First-principles data

At the DD-r2SCAN level, Ca on Al's site next to Ge on Al's site in α-Al2O3 (space group R-3c) (in its lowest form at each charge) (remark: not checked against measurements) shows a relaxation volume (charge 0) of 12.6 Å³, a slope of the formation energy with tensile biaxial strain in the (001) plane (charge 0) of -431 meV/% and a slope of the formation energy with tensile strain under uniaxial stress along [100] (charge 0) of -152 meV/%. At the hybrid DFT (HSE06) level, C on N's site next to C on N's site in wurtzite AlN (space group P63mc) (in its lowest form at each charge) (remark: not checked against measurements) shows a relaxation volume (charge 0) of 5.4 Å³, a slope of the formation energy with tensile biaxial strain in the (001) plane (charge 0) of -241 meV/%, a slope of the formation energy with tensile strain under uniaxial stress along [100] (charge 0, minimum over orientations) of -102 meV/% and a slope of the formation energy with tensile strain under uniaxial stress along [100] (charge 0, maximum over orientations) of -77 meV/%. According to DD-r2SCAN, As on N's site next to Cd on Ga's site in wurtzite GaN (space group P63mc) (in its lowest form at each charge) (remark: not checked against measurements) has a relaxation volume (charge 0) of 23.4 Å³, a slope of the formation energy with tensile biaxial strain in the (001) plane (charge 0) of -413 meV/%, a slope of the formation energy with tensile strain under uniaxial stress along [100] (charge 0, minimum over orientations) of -201 meV/% and a slope of the formation energy with tensile strain under uniaxial stress along [100] (charge 0, maximum over orientations) of -108 meV/%. At the DD-r2SCAN level, a substitutional vanadium impurity at the Si site neighboring a substitutional B impurity at the C site in 4H-silicon carbide (in its lowest form at each charge) (remark: the pair may not be bound; not checked against measurements) shows a relaxation volume (charge -2, Fermi level at the valence band top) of 11.1 Å³, a relaxation volume (charge -2, Fermi level at the conduction band bottom) of 10.1 Å³, a slope of the formation energy with tensile biaxial strain in the (001) plane (charge -2, Fermi level at the valence band top) of -321 meV/% and a slope of the formation energy with tensile strain under uniaxial stress along [100] (charge -2, Fermi level at the valence band top) of -128 meV/%. According to DD-r2SCAN, a Nb_Hf center in baddeleyite-type hafnium oxide (in its lowest form at each charge) (remark: not checked against measurements) has a relaxation volume (charge 0) of -1.0 Å³.